First-principles data

According to RPBE on rescaled r2SCAN geometries, a self-supporting film (orientation (111), thickness 3.11 nm) of Ir (space group Fm-3m) (14 atomic layers thick, top surface covered by an ordered hydrogen overlayer at 7.8 atoms nm⁻², T = 300 K, current ∥ [10-1]) (remark: not checked against measurements) has a ballistic-limit G/W of 59.9 G₀/nm, an area-specific ballistic conductance G_bal/A of 1.48 ×10¹⁵ S/m², a ballistic conductance per area normalized to the bulk value of 0.741, a (σ/τ)/(σ/τ)_bulk at equal constant τ of 0.555 and a ballistic conductance ratio G/G_clean (same crystallographic direction) of 0.858.
At the PBEsol on rescaled r2SCAN geometries level, a free-standing 0.67 nm thick (010) film of NiSi (space group Pnma) (4 atomic layers, with 3.5 O atoms/nm² adsorbed in an ordered layer on the top face, 300 K, current along [001]) (remark: not checked against measurements) shows a ballistic-limit G/W of 2.76 G₀/nm, an area-specific ballistic conductance G_bal/A of 0.321 ×10¹⁵ S/m², a ballistic conductance per area normalized to the bulk value of 0.629, a (σ/τ)/(σ/τ)_bulk at equal constant τ of 0.279 and a ballistic conductance ratio G/G_clean (same crystallographic direction) of 0.661.
According to r2SCAN, a self-supporting film (orientation (111), thickness 1.15 nm) of Al (space group Fm-3m) (5 atomic layers thick, top surface covered by an ordered nitrogen overlayer at 7.3 atoms nm⁻², T = 300 K, current ∥ [1-21]) (remark: not checked against measurements) has a ballistic-limit G/W of 13.0 G₀/nm, an area-specific ballistic conductance G_bal/A of 0.873 ×10¹⁵ S/m², a ballistic conductance per area normalized to the bulk value of 0.613, a (σ/τ)/(σ/τ)_bulk at equal constant τ of 0.354 and a ballistic conductance ratio G/G_clean (same crystallographic direction) of 0.610.
At the r2SCAN level, a self-supporting film (orientation (111), thickness 1.1 nm) of Rh (space group Fm-3m) (5 atomic layers thick, top surface covered by an ordered oxygen overlayer at 8 atoms nm⁻², T = 300 K, current ∥ [10-1]) (remark: not checked against measurements; magnetic here, unlike the bulk, perhaps spuriously; functionals differ widely on its moments) shows a ballistic-limit G/W of 21.4 G₀/nm, an area-specific ballistic conductance G_bal/A of 1.51 ×10¹⁵ S/m², a ballistic conductance per area normalized to the bulk value of 0.654, a (σ/τ)/(σ/τ)_bulk at equal constant τ of 0.452, a majority-spin ballistic conductance fraction G_maj/(G_maj + G_min) of 49 % and a ballistic conductance ratio G/G_clean (same crystallographic direction) of 0.854.
At the r2SCAN level, a self-supporting film (orientation (110), thickness 1.12 nm) of Mo (space group Im-3m) (5 atomic layers thick, top surface covered by an ordered fluorine overlayer at 7.1 atoms nm⁻², T = 300 K, current ∥ [001]) (remark: not checked against measurements) shows a ballistic conductance per unit width for a Fermi level shift of -0.2 eV of 15.1 G₀/nm, a ballistic conductance per unit width for a Fermi level shift of -0.1 eV of 14.8 G₀/nm, a ballistic conductance per unit width for a Fermi level shift of +0.1 eV of 14.7 G₀/nm and a ballistic conductance per unit width for a Fermi level shift of +0.2 eV of 15.3 G₀/nm.
According to PBEsol on rescaled r2SCAN geometries, a self-supporting film (orientation (110), thickness 0.62 nm) of RuSi (space group Pm-3m) (at 300 K, for charge transport in the [1-10] direction in a slab of 3 atomic planes) (remark: not checked against measurements) has a ballistic conductance per unit width for a Fermi level shift of -0.2 eV of 7.27 G₀/nm, a ballistic conductance per unit width for a Fermi level shift of -0.1 eV of 7.12 G₀/nm, a ballistic conductance per unit width for a Fermi level shift of +0.1 eV of 6.18 G₀/nm and a ballistic conductance per unit width for a Fermi level shift of +0.2 eV of 5.60 G₀/nm.
According to r2SCAN, a free-standing 1.91 nm thick (100) film of TiN (space group Fm-3m) (9 atomic layers, 300 K, current along [001]) (remark: not checked against measurements) has a ballistic conductance per unit width for a Fermi level shift of -0.2 eV of 25.0 G₀/nm, a ballistic conductance per unit width for a Fermi level shift of -0.1 eV of 26.6 G₀/nm, a ballistic conductance per unit width for a Fermi level shift of +0.1 eV of 27.5 G₀/nm and a ballistic conductance per unit width for a Fermi level shift of +0.2 eV of 28.6 G₀/nm.
At the RPBE on rescaled r2SCAN geometries level, a self-supporting film (orientation (110), thickness 1.36 nm) of MoSi₂ (space group I4/mmm) (at 300 K, for charge transport in the [1-10] direction in a slab of 6 atomic planes) (remark: not checked against measurements) shows a ballistic conductance per unit width for a Fermi level shift of -0.2 eV of 5.14 G₀/nm, a ballistic conductance per unit width for a Fermi level shift of -0.1 eV of 4.27 G₀/nm, a ballistic conductance per unit width for a Fermi level shift of +0.1 eV of 7.67 G₀/nm and a ballistic conductance per unit width for a Fermi level shift of +0.2 eV of 8.47 G₀/nm.